| Crystal | Symmetry | Functional | CIELAB lightness | Color coordinate a* | Yellowness (b*) | C* value in CIELAB color space |
|---|---|---|---|---|---|---|
| SSe<sub>2</sub>SiY<sub>4</sub> | P2/m | r2SCAN | 60 | -3 | 4 | 5 |